First-principles data

Within PET-MAD-S 1.6 (machine-learned potential), V2AuAl [#139] (lattice fixed to that of Ta2AuAl) is found to have an incompressibility of 98 GPa.